Calculated properties

With r²SCAN on HSE06 geometries, we obtain for a F dopant on an O site next to a missing Ga atom in monoclinic Ga₂O₃ (charge +1, spin 3/2, on the Ga site with 4 O at a mean 1.84 Å and the O site with 3 Ga at a mean 1.91 Å, about Cs symmetry, nucleus: Ga with 4 O at 1.82 to 1.87 Å, 1.87 Å from the atom with the most spin, mean of 2 alike) (remark: the ground state is unsure; the isotropic part lacks core polarization; in a test radical the isotropic part was over 25% off the all-electron value) an isotropic ⁶⁹Ga hyperfine coupling a of -34.7 MHz and an axial ⁶⁹Ga hyperfine coupling b (A∥ = a + 2b) of 0.61 MHz.

With r²SCAN ΔSCF on r²SCAN+rVV10 geometries, we obtain for an I atom (bonded to Ti, and to Ru of the surface) of intact adsorbed TiI4 on (0001) face of ruthenium with 25% of its hcp hollows filled by oxygen in a 2×2 superstructure (coverage 0.99 per nm²) (remark: its lab check passed, but had no case like this; partly dissociated, with a bond stretched by over 18%; at best metastable, as a reacted form is lower; a bond of the surface opens) a core-level I 3d5/2 binding energy (from the Fermi level, calibrated to one measured line) of 619.32 eV.